Computed values

formula	symmetry	case	functional	remark	CBM effective mass [mₑ]	lab value
KCaCO3F	P-6m2	-2% biaxial strain in the (0001) plane	PBE	-	0.61	-
delta-GaSe	-	+1% uniaxial strain along [11-20]	LDA	-	0.10	unstrained GaSe (phase not stated): electron mass 0.17 m_e (in the basal plane, direct-gap conduction band minimum)
LiCuS (lithium copper sulfide)	P6_3/mmc	+3% biaxial strain in the (0001) plane	PBE	-	0.13	-
S	P3_221	-	revPBE+D3	-	1.17	-
NaCl-type TlBr	-	-	r2SCAN	-	0.33	TlBr (phase not stated): electron mass 0.525 m_e (polaron mass, at 5 K or lower, cyclotron resonance)
CaSrHf2O6	Pmm2	-	r2SCAN+rVV10	-	0.66	-
Sc2In2AlN5 (scandium indium aluminum nitride)	I4mm	+0.8% uniaxial strain along [001]	PBE	doubtful: the gap is so narrow that the bands may be inverted	0.28	-
Se3Cl2	P21/c	+1.2% uniaxial strain along [100]	PBEsol+D3(BJ)	-	0.85	-
Zn7S5Se2	I-4m2	-	PBEsol	-	0.14	-
YSc2InN4 (yttrium scandium indium nitride)	I4/mmm	-	LDA	-	0.31	-
LiAlTe2 (lithium aluminum telluride)	R-3m	-	mBJ	-	0.33	-
B-Ta2O5	C2/c	-	r2SCAN	-	1.98	-
SnGe5Se2Te4	Cm	+2% uniaxial strain along [001]	LDA	doubtful: the gap is so narrow that the bands may be inverted	0.15	-
PbZnS2	R-3m	-	r2SCAN+rVV10	-	0.22	-
WMoO6 (tungsten molybdenum oxide)	P4cc	-1% biaxial strain in the (001) plane	PBEsol	doubtful: the result may have an error that comes from the set-up or the analysis	0.26	-
rock salt RbBr	-	at 3 GPa	revTPSS	-	0.36	-
AlB5N6	P-62m	-	LDA	-	0.93	-
cinnabar (HgS)	P3221	-3% biaxial strain in the (0001) plane	LDA	-	0.72	unstrained HgS (sphalerite, F-43m): electron mass 0.045 m_e
BPO4	I222	+1.5% uniaxial strain along [100]	LDA	-	0.65	-
SnBa2GeF8	P4mm	-	r2SCAN+SOC	doubtful: the result may have an error that comes from the set-up or the analysis	0.67	-
ScGa2AlO6	Cm	-	GLLB-SC	-	0.39	-
Sc3Y2Al3N8 (scandium yttrium aluminum nitride)	Cm	-2.4% biaxial strain in the (010) plane, other dimensions held	r2SCAN	-	0.42	-
Rb4ZnHgCl8 (rubidium zinc mercury chloride)	Pm	on the lattice of Cs4ZnHgCl8	r2SCAN+rVV10	-	0.88	-
InSc5N6	Cm	-	r2SCAN	-	0.56	-
WS2 (tungsten sulfide)	-	two-dimensional (2D) nanosheet, +1% biaxial strain in its plane	GFN1-xTB (tight binding)	-	0.37	-
TiGeSi4N8	Pm	-	r2SCAN	-	1.43	-
cubic SrSnO3	Pm-3m	-	r2SCAN	-	0.23	-
GeBi2Sb2Te7	P-3m1	-	LDA	doubtful: the gap is so narrow that the bands may be inverted	0.10	-
GeSn3O4	Cm	at 2 GPa	r2SCAN+rVV10	-	0.32	-
Cd3Mg3S5Se	P3m1	-	PBEsol	-	0.19	-
Mg3CdZn4O8 (magnesium cadmium zinc oxide)	Pm	+1.5% shear strain between [001] and [010]	r2SCAN+D3(BJ)	-	0.25	-
BaCaTi2O6	Pm	-	RPBE	-	0.66	-